Compound & Symmetry & Method & Remark & Result \\
\hline
LaPd4In2Al & R-3m & r2SCAN & - & real part of the dielectric constant at a wavelength of 633 nm -9.1; Im(ε) at 633 nm 7.3 \\
orthorhombic Rh₄Pt₃ & Imm2 & r2SCAN & metallic, and in good metals electrons carry most of the heat & ratio of bulk to shear moduli (K/G) 2.24; longitudinal acoustic velocity 5.13 km s⁻¹; transverse elastic wave velocity vt 2.71 km s⁻¹; Debye sound velocity vD 3.03 km s⁻¹; TD 371 K; κL,min 0.99 W/(m K) \\
triclinic CsTiSeS₂ & P-1 & r2SCAN+rVV10 shifted to the HSE06 gap & - & refractive index at 589 nm for light polarized at 28° to b 2.44; refractive index at 589 nm at 53° to the c axis 2.73; RI at 589 nm (vibration direction 25° from a) 3.71 \\
tetragonal LaPd₂BiAs & P4/nmm & r2SCAN & - & product of resistivity and electron mean free path along the least favourable axis 53.0 ×10⁻¹⁶ Ω m² \\